DFT results

SevenNet-l3i5 (machine-learned potential) predicts that the hexagonal MoNbB4(11-20) surface (space group P6/mmm) (t_film = 6.2 Å) has a γ_surf of 1.65 J/m².
GGA-PBEsol gives the monoclinic AgSc2NaO4(010) surface (space group C2/m) (t_film = 8.0 Å) a γ_surf of 1.22 J/m².
GGA-PBEsol gives the rock-salt thorium nitride(001) surface (space group Fm-3m) (t_film = 12.8 Å) a γ_surf of 1.35 J/m².
rev-vdW-DF2 gives the cubic columbium carbide(110) surface (space group F-43m) (t_film = 6.8 Å) (remark: doubtful: it includes the strain energy of another functional's geometry) a γ_surf of 2.18 J/m². Experimentally, NbC (Fm-3m) has a mean surface energy of 2.35 J/m².
GGA-PBEsol gives the rhombohedral MnCdSeTe(11-20) surface (space group R3m) (t_film = 8.7 Å) (remark: not the ground state) a γ_surf of 0.30 J/m².
EAM (force field) predicts that the orthorhombic FeCo(010) surface (space group Imma) (t_film = 4.0 Å) has a γ_surf of 1.77 J/m².
rev-vdW-DF2 predicts that the monoclinic Al5ScN6(010) surface (space group C2/m) (t_film = 8.8 Å) (remark: doubtful: it includes the strain energy of another functional's geometry) has a γ_surf of 3.59 J/m².
GGA-PBEsol gives the monoclinic TiGeSi(001) surface (space group C2/c) (t_film = 4.3 Å) a γ_surf of 1.79 J/m².
PBEsol+D3(BJ) gives the α-gallium sesquioxide(0001) surface (t_film = 9.1 Å) (remark: doubtful: it includes the strain energy of another functional's geometry) a γ_surf of 1.93 J/m².
WC gives the orthorhombic ordered PtGe0.5Si0.5(100) surface (space group Pmn2_1) (t_film = 7.3 Å) (remark: doubtful: it includes the strain energy of another functional's geometry) a γ_surf of 1.59 J/m².
PET-OMat-S (machine-learned potential) predicts that the monoclinic ordered Sc0.5Al0.5N(010) surface (space group Cm) (t_film = 5.1 Å) has a γ_surf of 1.65 J/m².
SCAN gives the trigonal Al6SbAs5(10-10) surface (space group P31m) (t_film = 18.3 Å) (remark: doubtful: it includes the strain energy of another functional's geometry) a γ_surf of 0.78 J/m².